Computed values

crystal	system	theory	remark	reactive chemisorption energy, gas-phase reference (negative = exothermic) [eV]
H2O adsorbed at aminated monoclinic HfO2(001) (bridging NH2: 3.8 nm⁻², bridging OH: 3.8 nm⁻²)	coverage 0.95 per nm², reacted: split into OH (on Hf) and H (on N), 1 O-H bond opened	RPBE-D3//r²SCAN+rVV10	not checked against measurements; the surface is metastable, as it has a lower form; other products may be lower	-1.28
hexafluorobutadiene adsorbed on bare CoSi2(111), ending in a Si-Co-Si trilayer	coverage 0.91 per nm², reacted: split into C4F5 (on Co and Si) and F (on Si), 1 C-F bond opened	r²SCAN+rVV10	not checked against measurements; other products may be lower	-3.55
XeF2 on the bare Cu2O(111) surface	coverage 0.81 per nm², reacted: split into Xe (on Cu) and 2 × F (on Cu), 2 Xe-F bonds opened	HSE06-D3//r²SCAN+rVV10	not checked against measurements; the gap nearly closes, so it's sensitive to the cell and method; distant slab atoms move, so it may depend on the cell's size; the surface is metastable, as it has a lower form	-4.98
hexafluoroacetylacetone (enol) adsorbed on Si(100)-(2×1), with one OH and one H on each dimer, and every OH on the same side of the row	coverage 0.85 per nm², reacted: 1 of its O on 1 Si, 1 of its C on 1 Si, inserted into a surface bond, and in the adsorbate 1 O-H bond opened and 1 O-H bond formed, and in the surface 1 Si-Si bond opened	RPBE-D3//r²SCAN+rVV10	not checked against measurements; other products may be lower	-0.85
acetic acid adsorbed on bare amorphous InGaZnO4	coverage 0.86 per nm², reacted: split into C2H3O2 (on In and Zn) and H (on O), 1 O-H bond opened	HSE06-D3//r²SCAN+rVV10	not checked against measurements; one small patch, and a learned potential made the glass; other products may be lower	-2.27
acetic acid adsorbed on bare rutile TiO2(110)	coverage 0.87 per nm², reacted: split into C2H3O2 (on Ti) and H (on O), 1 O-H bond opened	RPBE-D3//r²SCAN+rVV10	depends on the slab's thickness; other products may be lower	-1.64
Sn(NMe2)4 adsorbed on amorphous SiO2 with 4.1 OH per nm²	coverage 0.69 per nm², reacted: SnC8H25N4 (with H from the surface, on O)	ωB97M-V//r²SCAN+rVV10	the same calculation in r2SCAN+rVV10 missed its lab check; one small patch, and a learned potential made the glass; the surface is metastable, as it has a lower form; other products may be lower	-2.04
adsorbed CF on the hydroxylated (-111) surface of monoclinic ZrO2, with 4.5 bridging OH groups per nm²	coverage 0.75 per nm², reacted: split into CO (with O from the surface, on Zr) and F (on Zr), 1 C-F bond opened	r²SCAN+rVV10	not checked against measurements; other products may be lower	-3.69
adsorbed HBr on β-Si3N4(0001) with surface densities of 6.0 nm⁻² NH2 and 6.0 nm⁻² NH	coverage 0.67 per nm², reacted: split into Br (unbound) and H (on N), 1 Br-H bond opened	ωB97M-V//r²SCAN+rVV10	not checked against measurements; other products may be lower	-1.09
CF3COOH on bare alpha-Al2O3(0001)	coverage 0.73 per nm², reacted: split into C2O2F3 (on Al) and H (on O), 1 O-H bond opened	RPBE-D3//r²SCAN+rVV10	not checked against measurements; other products may be lower	-2.19
adsorbed GeCl4 on bare Rh(111)	coverage 1.01 per nm², reacted: split into Ge (on Rh) and 4 × Cl (on Rh), 4 Ge-Cl bonds opened	vdW-DF2	the same calculation in r2SCAN+rVV10 missed its lab check	-3.61
SiMe3Cl adsorbed on bare TiN(111), ending in Ti	coverage 1.08 per nm², reacted: split into SiC2H4 (on Ti), 3 × H (on Ti), CH2 (on Ti) and Cl (on Ti), 1 Si-C, 1 Si-Cl and 3 C-H bonds opened	r²SCAN+rVV10	this method missed its lab check; the slab's magnetism is unchecked; the slab's magnetism is probably much exaggerated; other products may be lower	-8.59
adsorbed H2S on bare Re(0001)	coverage 0.95 per nm², reacted: split into S (on Re) and 2 × H (on Re), 2 S-H bonds opened	vdW-DF2	the same calculation in r2SCAN+rVV10 missed its lab check; other products may be lower	-2.96
acetylacetone (enol) adsorbed on Si0.5Ge0.5(100)-(2×1), with one H on each dimer atom	coverage 0.82 per nm², reacted: C5H9O2 (with H from the surface, on Si), 1 O-H bond opened and 1 O-H bond formed	ωB97M-V//r²SCAN+rVV10	not checked against measurements; one random arrangement of the alloy; other products may be lower	-1.44
SiHMe3 adsorbed on bare β-Ga2O3(010)	coverage 0.73 per nm², reacted: split into SiC3H9 (on O) and H (on Ga), 1 Si-H bond opened	rev-vdW-DF2//r²SCAN+rVV10	not checked against measurements; the surface is metastable, as it has a lower form; other products may be lower	-2.89
imidazole adsorbed on W(110), with half a layer of O in threefold hollows (2×1)	coverage 0.88 per nm², reacted: split into C3H3N2 (on W) and H (on W), 1 C-H bond opened	vdW-DF2	not checked against measurements; other products may be lower	-1.35
O3 on bare θ-TaN(0001) with an Ta outermost layer	coverage 1.12 per nm², reacted: split into 3 × O (on Ta), 2 O-O bonds opened	r²SCAN+rVV10	this method missed its lab check; the surface is metastable, as it has a lower form	-19.12
HfBr4 adsorbed on bare RuO2(110)	coverage 0.85 per nm², reacted: split into HfBr3 (on O and Ru) and Br (on Ru), 1 Br-Hf bond opened	vdW-DF2	the same calculation in r2SCAN+rVV10 missed its lab check; other products may be lower	-3.54
BCl3 adsorption on clean P6_3mc ZnO(10-10)	coverage 0.75 per nm², reacted: split into BCl2 (on O and Zn) and Cl (on Zn), 1 B-Cl bond opened	r²SCAN+rVV10	not checked against measurements; other products may be lower	-2.99
HfCl4 adsorbed on GaN(10-10), with one F on each top Ga and one H on each top N	coverage 1.01 per nm², reacted: HfFCl4 (with F from the surface, on F and Ga)	r²SCAN+rVV10	not checked against measurements; other products may be lower	-1.72
Zn(iPr)2 adsorbed on bare Cu(111)	coverage 0.67 per nm², reacted: split into ZnC3H7 (on Cu) and C3H7 (on Cu), 1 Zn-C bond opened	vdW-DF2	the same calculation in r2SCAN+rVV10 missed its lab check; other products may be lower	-0.70
HCl adsorbed on amorphous Ta2O5 with 4.7 OH per nm²	coverage 0.79 per nm², reacted: split into Cl (on Ta) and H (on O), 1 Cl-H bond opened	r²SCAN+rVV10	not checked against measurements; one small patch, and a learned potential made the glass; the surface is metastable, as it has a lower form; other products may be lower	-1.37
SiMe3Cl adsorbed on hydroxylated bixbyite Y2O3(111), with 3.1 bridging OH per nm²	coverage 0.52 per nm², reacted: split into SiC3H9 (on O) and Cl (on Y), 1 Si-Cl bond opened	RPBE-D3//r²SCAN+rVV10	not checked against measurements; other products may be lower	-2.70
adsorbed XeF2 on bare Co(0001)	coverage 1.19 per nm², reacted: split into Xe (unbound) and 2 × F (on Co), 2 Xe-F bonds opened	rev-vdW-DF2	the same calculation in r2SCAN+rVV10 missed its lab check	-5.06